First-principles data

## Ca1 Cr1 La1 O4 in Cmc21
r2SCAN+U results
magnetic moment per atom: 0.00 μ_B/atom

## Fe1 P1 Th1 in I41md
r²SCAN results
remark: the magnetic order is undecided
magnetic moment per atom: 0.00 μ_B/atom

## Co2 Ga2 Ge1 in P-3m1
r²SCAN results
formation energy: -0.15 eV atom⁻¹

## I2 La3 N5 Zr2 in I4/mmm
r²SCAN results
volumetric mass density: 5.91 g/cm³
E_compound − E_competing phases: -35 meV/atom
cohesive energy: 5.96 eV atom⁻¹

## platinum dibromide in C2/m
HSE06+D3 results
formation energy: -0.24 eV atom⁻¹
observed: PtBr2 (phase not stated): formation enthalpy = -82 kJ/mol (298 K)

## In1 Ir2 Zn2 in I4/mmm
r²SCAN results
K0: 188 GPa

## Se5 Te4 in P1
r2SCAN+rVV10 results
volumetric mass density: 5.59 g/cm³
E_compound − E_competing phases: 8 meV/atom
cohesive energy: 2.60 eV atom⁻¹

## CaLaTi2O6 in R32
r²SCAN results
formation energy: -3.50 eV atom⁻¹